Calculated properties

| Formula | Symmetry | Theory | Result |
|---|---|---|---|
| orthorhombic NiFe2Cr | Cmm2 | DFT (r2SCAN) | interband ε_2 at 3 eV 21; interband ε_2 at 5 eV 6.8 |
| tetragonal Sn2PuSb | P4/mmm | r²SCAN+rVV10 | interband ε_2 at 3 eV 16; interband ε_2 at 5 eV 7.6 |
| orthorhombic SnTi | Pnma | DFT (r2SCAN) | interband ε_2 at 3 eV 12; interband ε_2 at 5 eV 14 |
| hexagonal Nb3SnS6 | P6_3/mcm | DFT (r2SCAN) | interband ε_2 at 0.5 eV 6.6; interband ε_2 at 0.75 eV 4.3; interband ε_2 at 1 eV 1.5; interband ε_2 at 1.25 eV 0.64; interband ε_2 at 1.5 eV 1.1; interband ε_2 at 2 eV 8.6 |
| Ba2Au2In | C2/c | DFT (r2SCAN) | interband ε_2 at 0.5 eV 67; interband ε_2 at 0.75 eV 44; interband ε_2 at 1 eV 36; interband ε_2 at 1.25 eV 27; interband ε_2 at 1.5 eV 22; interband ε_2 at 2 eV 13 |
| orthorhombic AlZr3N | Cmcm | DFT (r2SCAN) | interband ε_2 at 0.5 eV 26; interband ε_2 at 0.75 eV 27; interband ε_2 at 1 eV 19; interband ε_2 at 1.25 eV 17; interband ε_2 at 1.5 eV 20; interband ε_2 at 2 eV 18 |
| tetragonal Fe2TaHf | P4/mmm | DFT (r2SCAN) | interband ε_2 at 0.5 eV 55; interband ε_2 at 0.75 eV 26; interband ε_2 at 1 eV 26; interband ε_2 at 1.25 eV 26; interband ε_2 at 1.5 eV 23; interband ε_2 at 2 eV 24 |
| rhombohedral RhPt3Se8 | R-3m | r²SCAN+rVV10 | interband ε_2 at 3 eV 14; interband ε_2 at 5 eV 4.5 |
| orthorhombic Sn4Rh3Sr2 | Fmmm | DFT (r2SCAN) | interband ε_2 at 0.5 eV 53; interband ε_2 at 0.75 eV 39; interband ε_2 at 1 eV 31; interband ε_2 at 1.25 eV 25; interband ε_2 at 1.5 eV 20; interband ε_2 at 2 eV 21 |
| orthorhombic Ga2Lu | Imma | DFT (r2SCAN) | interband ε_2 at 0.5 eV 52; interband ε_2 at 0.75 eV 40; interband ε_2 at 1 eV 35; interband ε_2 at 1.25 eV 28; interband ε_2 at 1.5 eV 23; interband ε_2 at 2 eV 19 |
| La4PtGa3 | Pmm2 | DFT (r2SCAN) | interband ε_2 at 3 eV 9.4; interband ε_2 at 5 eV 7.6 |
| monoclinic Ga3Rh4Sc2 | C2/m | DFT (r2SCAN) | interband ε_2 at 3 eV 14; interband ε_2 at 5 eV 12 |